First-principles data

rhombohedral NaGdTi16Ge14O48 (R3)
functional: r²SCAN+U+rVV10
remark: the magnetic order is undecided
maximum magnetic moment on an individual atom: 6.85 μB
magnetisation μ_0M: 0.08 T
energy gain of the FM state over the most stable alternative spin configuration: 0.0 meV per magnetic atom

Hf15RuO32 (P1)
functional: r²SCAN
remark: the magnetic order is undecided
maximum magnetic moment on an individual atom: 1.13 μB
magnetisation μ_0M: 0.04 T
energy gain of the FM state over the most stable alternative spin configuration: 0.0 meV per magnetic atom

triclinic LiSr8Cu3(AsO4)7(SO4) (P1)
functional: r²SCAN+U
remark: the magnetic order is undecided
maximum magnetic moment on an individual atom: 0.71 μB
magnetisation μ_0M: 0.01 T
energy gain of the FM state over the most stable alternative spin configuration: -7 meV per magnetic atom

NaCoP (P4/nmm)
functional: r²SCAN
remark: the magnetic order is undecided
maximum magnetic moment on an individual atom: 0.58 μB
magnetisation μ_0M: 0.14 T
absolute DOS spin polarization at E_F: 50 %
energy gain of the FM state over the most stable alternative spin configuration: 1 meV per magnetic atom